Computed values

We ran HSE12s on MgCdCuInSe4 (space group Cm) and found that its formation energy referenced to the Cm phases of Mg<sub>2</sub>CuInSe<sub>4</sub> and Cd<sub>2</sub>CuInSe<sub>4</sub> is -0.268 meV per atom.